When an In atom (bonded to 6 O; 3.96 Å from the defect) at interstitial H (charge -1; as a hydroxyl; nearest metals Ga at 2.3 Å, In at 2.8 Å, In at 2.9 Å, In at 3.2 Å and In at 3.3 Å) in amorphous InGaZnO4 (a-InGaZnO4) is calculated with DFT (r2SCAN) (remark: not checked against measurements; a learned potential made the glass; it may ionize in a larger cell; metals trap two of the electrons, and in HSE06 such forms are almost never as stable as charge +1; without the cell's charged background, about 0.2 eV higher per unit of positive charge; with the core hole its sign may differ), the initial-state In 1s binding energy relative to the average for indium in the defect-free film is 0.24 eV and the initial-state In 1s core-level binding energy shift relative to the same atom in the defect-free structure is 0.01 eV.